{"formula": "orthorhombic bismuth metasilicate", "sg": "Cmc2₁", "xc": "an optimally tuned hybrid (PBE-based, with a spin-orbit correction)", "theoretical direct–fundamental bandgap difference (optimally tuned hybrid functional) [eV]": 0.09}